Within r2SCAN+rVV10, C14H13F3O5 [P-1, #2] is found to have a F 2p PDOS per atom integrated over occupied states of 5.2 and a F 2p-band center vs. VBM (occupied states) of -6.52 eV.